DFT results

Q: What does r2SCAN on r2SCAN+rVV10 geometries give for a C atom (in C2H4; bonded to 2 H and C, and to Si of the surface) of reacted C2H4 (inserted into a surface Si-N bond) on amorphous Si3N4 with 4.3 NH2 and 4.3 NH per nm² (coverage 0.86 per nm²) (remark: one small patch, and a learned potential made the glass; the surface is metastable, as it has a lower form; other products may be lower)?
A: The Bader charge of C (ground state) is -0.70 e, the Bader charge of C (with the core hole, counting its charge) is -1.40 e and the adsorbate's gain of Bader electrons with the core hole (which overstates the charge transfer) is 0.38.

Task: estimate the r2SCAN on r2SCAN+rVV10 geometries result for a C atom (bonded to 2 H and C, and to Si of the surface; one of 2 alike) of intact adsorbed C2H4 on bare (100)-oriented silicon surface with asymmetric dimers in a primitive (2×2) pattern (coverage 0.85 per nm²).
Answer: Bader charge of C (ground state) -0.68 e, Bader charge of C (with the core hole, counting its charge) -1.33 e, adsorbate's gain of Bader electrons with the core hole (which overstates the charge transfer) 0.40 and range of the initial-state C 1s shifts over the like atoms (highest less lowest) 0.11 eV

Task: estimate the r2SCAN on r2SCAN+rVV10 geometries result for a C atom (in C5H7O2; bonded to O and 2 C; one of 2 alike) of reacted acetylacetone (enol) (split into C5H7O2 (on Hf) and H (on O)) on bare (-111) surface of monoclinic HfO2 (coverage 0.76 per nm²) (remark: other products may be lower; less sure, as electrons probably drifted into a level that the hole pulls down).
Answer: Bader charge of C (with the core hole, counting its charge) -0.36 e and adsorbate's gain of Bader electrons with the core hole (which overstates the charge transfer) 0.19

Task: estimate the r2SCAN on r2SCAN+rVV10 geometries result for a C atom (bonded to 3 H and C) of intact adsorbed Pt(MeCp)Me3 on clean C54 TiSi2(001) surface (coverage 0.64 per nm²) (remark: the thin slab distorts; the surface is metastable, as it has a lower form; partly dissociated, with a bond stretched by over 18%; at best metastable, as a reacted form is lower).
Answer: Bader charge of C (ground state) 0.02 e, Bader charge of C (with the core hole, counting its charge) -1.17 e and adsorbate's gain of Bader electrons with the core hole (which overstates the charge transfer) 0.61

Task: estimate the r2SCAN on r2SCAN+rVV10 geometries result for a C atom (in C6H5CoO; bonded to H, 2 C and Co; one of 5 alike) of the adsorbed product of the step CoCp(CO)2 → Co(C5H5)(CO)* + CO* on Rh(111) (clean surface) (coverage 1.01 per nm²) (remark: the product may have lower forms; a charge-transfer final state, so the main line may lie higher).
Answer: Bader charge of C (with the core hole, counting its charge) -1.23 e and adsorbate's gain of Bader electrons with the core hole (which overstates the charge transfer) 0.84

Q: What does r2SCAN on r2SCAN+rVV10 geometries give for a C atom (bonded to 2 H, O and C) of intact adsorbed SiMe3(OEt) on bare (100) face of TiN (coverage 0.86 per nm²)?
A: The Bader charge of C (ground state) is 0.52 e.

Task: estimate the r2SCAN on r2SCAN+rVV10 geometries result for a C atom (in CH3Cl2Si; bonded to 3 H and Si) of reacted SiMeCl3 (split into CH3Cl2Si (on Ni and Si) and Cl (on Si)) on bare NiSi(010), in the setting Pnma, whose b is the shortest axis (coverage 0.89 per nm²) (remark: the thin slab distorts; the surface is metastable, as it has a lower form; other products may be lower).
Answer: Bader charge of C (ground state) -0.85 e, Bader charge of C (with the core hole, counting its charge) -1.42 e and adsorbate's gain of Bader electrons with the core hole (which overstates the charge transfer) 0.62

Task: estimate the r2SCAN on r2SCAN+rVV10 geometries result for a C atom (in C2H6Ga; bonded to 3 H and Ga; C-Ga 1.96 Å) of reacted GaMe3 (split into C2H6Ga (on O) and CH3 (on Ga)) on bare amorphous InGaZnO4 (coverage 0.86 per nm²) (remark: one small patch, and a learned potential made the glass; other products may be lower).
Answer: Bader charge of C (ground state) -0.46 e, Bader charge of C (with the core hole, counting its charge) -1.24 e and adsorbate's gain of Bader electrons with the core hole (which overstates the charge transfer) 0.16